We ran r2SCAN on an O atom (of a hydroxyl; neighbours In at 2.12 Å (which has 5 O), In at 2.19 Å (6 O); H at 0.969 Å; 0.97 Å from the defect) at an O vacancy holding two H (charge +2; as one H on metal and a hydroxyl; the missing O was bonded to 2 In and 1 Ga; nearest metals Ga at 1.8 Å, In at 2.3 Å, In at 2.4 Å, Ga at 3.2 Å and In at 3.4 Å) in low-density a-InGaZnO4 model with ρ = 5.24 g·cm⁻³ (remark: not checked against measurements; a learned potential made the glass; without the cell's charged background, about 0.2 eV higher per unit of positive charge; with the core hole its sign may differ) and found that its O 1s BE shift (initial state only) vs. mean O BE of the defect-free film is 1.02 eV and its O 1s binding energy shift in the initial-state approximation, relative to the same atom without the defect is 1.44 eV.